r2SCAN+rVV10 gives cesium chromium vanadium sulfide (Cs₂CrVS₄) (space group Fddd) a site moments (Cr) of 3.14 μB, a site moments (V) of 1.00 μB and a site moments (S) of -0.04 μB.